{"formula": "BaAg2SnS4", "sg": "I222", "xc": "r2SCAN+rVV10", "lowest optical vibration at Γ [cm⁻¹]": 48, "highest vibration at Γ, with the longitudinal shift [cm⁻¹]": 373, "largest principal static permittivity": 13.6}
{"formula": "orthorhombic CaPbTi2O6", "sg": "No. 38", "xc": "HSE06", "net magnetic moment [μB/atom]": 0.00}
{"formula": "monoclinic Mg4MnTiO8", "sg": "No. 10", "xc": "r2SCAN+U", "largest atomic moment [μB]": 2.55, "magnetisation [T]": 0.00, "lead of parallel spins over the best other order [meV per magnetic atom]": -6}
{"formula": "hexagonal Re3Fe", "sg": "No. 194", "xc": "r2SCAN", "volume [Å³/atom]": 13.8}
{"formula": "AgBiO2", "sg": "P21/m", "xc": "r2SCAN+rVV10", "density [g/cm³]": 8.34, "energy above competing phases [meV/atom]": 26, "cohesive energy [eV/atom]": 3.73}
{"formula": "orthorhombic HoIn2", "sg": "No. 65", "xc": "r2SCAN", "bulk modulus [GPa]": 63}
{"formula": "rhombohedral ZnMnF6", "sg": "No. 148", "xc": "HSE06", "free path beyond which half of the heat is carried at 300 K by the Boltzmann equation in HSE06 [nm]": 12.3, "share of the heat-carrying phonons' scattering that is by four-phonon collisions at 300 K by the Boltzmann equation in HSE06 [%]": 20.7}
{"formula": "orthorhombic BaZn2O3", "sg": "No. 36", "xc": "PBEsol", "bulk modulus [GPa]": 101}